Q: What does r2SCAN give for a Zn atom (bonded to 4 O; to 5 O without the defect; 3.91 Å from the defect) at an O vacancy (charge 0; the missing O was bonded to 2 In and 1 Ga; nearest metals Ga at 1.6 Å, In at 1.7 Å, In at 2.5 Å, In at 3.5 Å and In at 3.5 Å) in amorphous InGaZnO4 (cooled at 270 K/ps) (remark: not checked against measurements; a learned potential made the glass; with the core hole its sign may differ)?
A: The initial-state Zn 1s binding energy relative to the average for zinc in the defect-free film is 0.22 eV and the initial-state zinc 1s core-electron binding energy minus that of the same atom without the defect is -0.04 eV.